First-principles data

rev-vdW-DF2 run on Sn2ZrTiO6 [Pmm2, No. 25], -3% uniaxial strain along [010] finished: computed lowest direct band-gap energy E_dir = 1.541 eV
PBE run on Ti2MoIrSi4 [Pm, No. 6], -1.5% biaxial strain in the (001) plane finished: volume = 14 A^3/atom
PBE run on Y2Sc2GaN5 [C2/m, No. 12] finished: hole conductivity effective mass (directional harmonic mean) = 0.465 m_0
PBE run on molybdenum finished: K_0 = 257 GPa; vs experiment: bulk modulus = 262 GPa
PBE run on ZrTiN2 [P4/mmm, No. 123], +2.25% biaxial strain in the (100) plane, other dimensions held finished: computed E_gap = 0.0 eV
PBE run on In2GaP2As [Imm2, No. 44] finished: ΔE_f = -0.3 eV atom⁻¹
PBE+U run on Sr2CoF6 [Cmce, No. 64] finished: highest spin moment of any atom = 2.790 μ_B
r²SCAN run on CsKCdSe2 [P-4m2, No. 115] finished: m_e* = 0.29 m_0
PBE run on LuYCo4 [F-43m, No. 216], spins ferromagnetic finished: magnetic moment per atom = 0.6 μ_B/atom
PBEsol run on Hf2ZrTiO8 [I-42m] finished: ΔE_f = -3.5 eV atom⁻¹
MACE-MPA-0+D3(BJ) (machine-learned potential) run on antimony telluride [R-3m, No. 166], -1.5% biaxial strain in the (0001) plane finished: strain energy E_s = 2.235 meV atom⁻¹, mean biaxial stress (tension positive) = -0.773 GPa
PET-OMat-S (machine-learned potential) run on SiSn [R3m, No. 160], -3% biaxial strain in the (0001) plane, other dimensions held finished: strain energy E_s = 22.51 meV atom⁻¹, mean biaxial stress (tension positive) = -4.621 GPa